ωB97M-V//ωB97X-D3(BJ) gives gaseous FeCp⁻ (quintet, anion of: (cyclopentadienyl)iron) (remark: the triplet is spin-contaminated, so the true gap may differ much) a quintet-to-triplet electronic energy change of 0.44 eV.